First-principles data

With LDA on r²SCAN+rVV10 geometries, we obtain for an isolated slab with 6 metal-atom layers built from bulk ferroelectric Pca21 Hf0.5Zr0.5O2 in the (001) orientation (polar axis c, Hf and Zr in alternate planes, with 2 × (OH⁻ added on the positive face and H⁺ added on the negative face) per 26 Å² cell, faces named by its polarization as cut) (remark: not checked against measurements; the film left that phase as it relaxed, and what it became depends on the search; sensitive to the arrangement of H) a ΔE_vac (P+ surface minus P− surface) of 0.00 eV. Calculations on an isolated slab with 5 metal-atom layers built from bulk ferroelectric Pca21 HfO2 in the (101) orientation (bulk polarization along c, pristine surfaces) with r²SCAN on r²SCAN+rVV10 geometries (remark: not checked against measurements; it may have no barrier to the lower form; only metastable) yield a ΔE_vac (P+ surface minus P− surface) of -1.20 eV. With r²SCAN+rVV10, we obtain for a free-standing (001) film of 6 cation layers cut from polar orthorhombic (Pca21) ZrO2 (polar axis c, with 3 H2O taken up on each face and 1 × (H⁺ taken off on the positive face and H⁺ added on the negative face) per 27 Å² cell) (remark: not checked against measurements; some molecules are loosely bound and turn easily; sensitive to the arrangement of H) a ΔE_vac (P+ surface minus P− surface) of 0.89 eV.